Calculated properties

* gaseous nBuNH2, name: butylamine: G0W0@ωB97X-D3(BJ)//ωB97X-D3(BJ) (remark: not checked against measurements) vertical ionization energy from occupied level 12 (counted from the HOMO, degenerate levels as one) 20.6 eV, vertical ionization energy from occupied level 13 (counted from the HOMO, degenerate levels as one) 23.0 eV, vertical ionization energy from occupied level 14 (counted from the HOMO, degenerate levels as one) 25.1 eV, vertical ionization energy from occupied level 15 (counted from the HOMO, degenerate levels as one) 27.8 eV
* gaseous GeCl2(OH)2, name: dichlorodihydroxygermane: G0W0@ωB97X-D3(BJ)//ωB97X-D3(BJ) (remark: not checked against measurements) vertical ionization energy from occupied level 12 (counted from the HOMO, degenerate levels as one) 25.3 eV, vertical ionization energy from occupied level 13 (counted from the HOMO, degenerate levels as one) 26.0 eV, vertical ionization energy from occupied level 14 (counted from the HOMO, degenerate levels as one) 31.9 eV